DFT results

As measured, unstrained GaN (2H, P63mc) has a band gap of 3.39 eV (300 K). According to WC, gallium(III) nitride (GaN) (uniaxial strain ∥ [1$\bar{1}$00]: +2.4%) has a calculated electronic band gap of 1.80 eV.